Computed values

Task: estimate the HSE06 result for a (001)-oriented tetragonal CaNi$_{4}$Ge$_{6}$ surface in I$\bar{4}$2m, No. 121 (13.1 Å slab).
Answer: density of states within about 0.2 eV of the Fermi level 0.292 states/eV per atom

Q: What does HSE06 give for a 2D slab of SiS?
A: The calculated widest gap near the Fermi level is 1.012 eV and the calculated gap between filled and empty levels is 1.012 eV.

Task: estimate the HSE03+SOC result for tetragonal Mg$_{2}$AuSn in P4/mmm, No. 123.
Answer: mean Fermi velocity 10.04 10⁵ m/s

Task: estimate the DD-r²SCANH result for the Cd$_{Tl}$ defect (6-fold site) in orthorhombic Nb$_{2}$Tl$_{5}$S$_{4}$Cl$_{9}$ in Immm, No. 71 (substitution level 1/10).
Answer: calculated widest gap near the Fermi level 2.114 eV and largest spin moment on one atom 0.057 μB

Task: estimate the EV93 result for the (010) surface of GaAl2As2Sb in Imm2 (18.5 Å film).
Answer: calculated band gap 0.87 eV

Q: What does r2SCAN give for rhombohedral In$_{4}$Al$_{3}$P$_{7}$ in R3m, No. 160?
A: The lattice constant a is 4.043 Å and the lattice constant c is 69.57 Å.

Task: estimate the PBEsol result for a (100)-oriented tetragonal Hf$_{4}$Se surface in I$\bar{4}$2d, No. 122 (4.1 Å slab).
Answer: surface energy 1.85 J/m²

Q: What does optPBE-vdW give for the (111) surface of Cs2TaI6 in Fm-3m (13.1 Å film) (remark: doubtful: it includes the strain energy of another functional's geometry)?
A: The surface energy is 0.16 J/m².

Task: estimate the HSE06 result for a (110)-oriented cubic CuAlGe surface in F$\bar{4}$3m, No. 216 (10.1 Å slab) (remark: doubtful: it includes the strain energy of another functional's geometry).
Answer: surface energy 1.01 J/m²

Q: What does PBEsol+DMFT give for hexagonal Y$_{6}$MoSb$_{2}$ in P$\bar{6}$2m, No. 189?
A: The largest lasting moment of a d shell in the paramagnet is 0.066 μB, the largest instantaneous moment of a d shell is 1.827 μB and the mass enhancement of the quasiparticles is 1.012.

Task: estimate the HSE06 result for W substituting for Sn in Pd2Sn in Pnma (1 in 8).
Answer: substitution energy 3.63 eV

Q: What does r²SCAN+SOC give for the Ir$_{Pt}$ defect (next to 8 Cu and 4 Mo) in tetragonal Mo$_{3}$Pt$_{2}$Cu$_{3}$ in P$\bar{4}$m2, No. 115 (substitution level 1/8)?
A: The density of states within about 0.4 eV of the Fermi level is 0.613 states/eV per atom.